According to GGA-PBEsol, the (010) surface of alpha-OsP4 (space group P21/c) (9.3 Å film) has a surface formation energy of 1.73 J m-2. According to optB88-vdW, a (110)-oriented surface of tetragonal Cu1 Ge1 Sr1 (space group I41md) (12.1 Å slab) (remark: doubtful: it includes the strain energy of another functional's geometry) has a surface formation energy of 0.93 J m-2. According to MACE-MPA-0+D3(BJ) (machine-learned potential), a (110)-oriented surface of orthorhombic Cs1 Se3 V1 (space group C2221) (19.4 Å slab) has a surface formation energy of 0.30 J m-2. At the PET-MAD-S 1.6 (machine-learned potential) level, the (100) surface of Ag2ClBr (space group Fmm2) (5.6 Å film) shows a surface formation energy of 0.14 J m-2. According to SevenNet-l3i5 (machine-learned potential), a (100)-oriented surface of tetragonal Cu2 Dy1 Si2 (space group I4/mmm) (3.9 Å slab) has a surface formation energy of 1.54 J m-2. At the vdW-DF-cx level, a (110)-oriented surface of tetragonal Fe1 Hf2 Pt1 Sb2 (space group I-42d) (4.4 Å slab) (remark: doubtful: it includes the strain energy of another functional's geometry) shows a surface formation energy of 1.88 J m-2. At the HSE level, a (001)-oriented surface of monoclinic O4 W1 Zn1 (space group P21/c) (10.3 Å slab) shows a surface formation energy of 0.53 J m-2. According to DFT-LDA, the (11-20) surface of InSnI3 (space group R-3) (8.0 Å film) (remark: doubtful: it includes the strain energy of another functional's geometry) has a surface formation energy of 0.15 J m-2. According to r²SCAN, a (001)-oriented surface of tetragonal Ir2 Mo1 (space group I41/amd) (17.3 Å slab) has a surface formation energy of 3.48 J m-2. At the GGA-PBEsol level, a (010)-oriented surface of monoclinic As3 Ga5 N1 P1 (space group Cm) (5.7 Å slab) shows a surface formation energy of 0.73 J m-2. At the MACE-MPA-0 (machine-learned potential) level, a (010)-oriented surface of monoclinic Al1 C4 Ti1 V2 (space group C2/m) (7.4 Å slab) shows a surface formation energy of 2.31 J m-2. At the r²SCAN+SOC level, a (10-10)-oriented surface of hexagonal Ge1 Hf1 Ti1 (space group P-62m) (18.2 Å slab) (remark: doubtful: it includes the strain energy of another functional's geometry) shows a surface formation energy of 2.38 J m-2.